{"formula": "MgPt2Zn3", "sg": "P6/mmm", "xc": "PET-OMat-S (machine-learned potential)", "shear modulus (Hill average) [GPa]": 28.39, "Young's modulus (Hill average) [GPa]": 78.45, "elastic constant C11 [GPa]": 120.7, "elastic constant C12 [GPa]": 96.13, "elastic constant C13 [GPa]": 86.81, "elastic constant C33 [GPa]": 254.6}
{"formula": "Cs4BaSr3Bi4", "sg": "I-42m", "xc": "PET-OMAD-S (machine-learned potential)", "shear modulus (Hill average) [GPa]": 5.63, "Young's modulus (Hill average) [GPa]": 14.75, "highest zone-centre vibration of the computed cell [cm⁻¹]": 130.9, "energy of mixing from CsSrBi and CsBaBi in the P4/nmm structure [meV/atom]": 2.589, "Poisson's ratio (Hill average)": 0.311, "longitudinal speed of sound in a polycrystal [km/s]": 2.041}
{"formula": "Ti₂NbSiC₄", "sg": "P3m1, no. 156", "xc": "MACE-MPA-0 (machine-learned potential)", "shear modulus (Hill average) [GPa]": 53.60, "Young's modulus (Hill average) [GPa]": 144.2, "elastic constant C11 [GPa]": 229.9, "elastic constant C12 [GPa]": 116.1, "elastic constant C13 [GPa]": 111.8, "elastic constant C33 [GPa]": 260.7}
{"formula": "TiNiGe (titanium nickel germanide)", "sg": "P6̄2m, no. 189", "xc": "MACE-MPA-0 (machine-learned potential)", "shear modulus (Hill average) [GPa]": 75.37, "Young's modulus (Hill average) [GPa]": 195.3, "elastic constant C11 [GPa]": 226.9, "elastic constant C12 [GPa]": 97.11, "elastic constant C13 [GPa]": 134.6, "elastic constant C33 [GPa]": 263.7}
{"formula": "BSi2P", "sg": "I-42d", "xc": "DFT (PBEsol)", "shear modulus (Hill average) [GPa]": 96.18, "Young's modulus (Hill average) [GPa]": 229.1, "elastic constant C11 [GPa]": 221.6, "elastic constant C12 [GPa]": 75.56, "elastic constant C13 [GPa]": 74.79, "elastic constant C33 [GPa]": 219.5}
{"formula": "intermetallic V₆PtGa", "sg": "Pm3̄, no. 200", "xc": "DFT (PBEsol)", "shear modulus (Hill average) [GPa]": 98.54, "Young's modulus (Hill average) [GPa]": 256.2, "elastic constant C11 [GPa]": 378.5, "elastic constant C12 [GPa]": 131.1, "elastic constant C44 [GPa]": 84.58, "Poisson's ratio (Hill average)": 0.300}
{"formula": "LiAgPb₂I₆ (lithium silver lead iodide)", "sg": "R3, no. 146", "xc": "MACE-MPA-0 (machine-learned potential)", "shear modulus (Hill average) [GPa]": 2.26, "Young's modulus (Hill average) [GPa]": 6.49, "elastic constant C11 [GPa]": 23.09, "elastic constant C12 [GPa]": 15.35, "elastic constant C13 [GPa]": 13.61, "elastic constant C33 [GPa]": 22.15}
{"formula": "intermetallic WMo₂Pt", "sg": "P4/mmm, no. 123", "xc": "PET-OMAD-S (machine-learned potential)", "shear modulus (Hill average) [GPa]": 110.8, "Young's modulus (Hill average) [GPa]": 296.5, "elastic constant C11 [GPa]": 377.9, "elastic constant C12 [GPa]": 278.2, "elastic constant C13 [GPa]": 266.5, "elastic constant C33 [GPa]": 379.2}